Computed values

Calculations on orthorhombic TaTiSi4 (Amm2, orthorhombic) (ε_[010] = +1%, uniaxial) with MACE-MPA-0 (machine-learned potential) yield an atomic volume of 15 Å3/atom.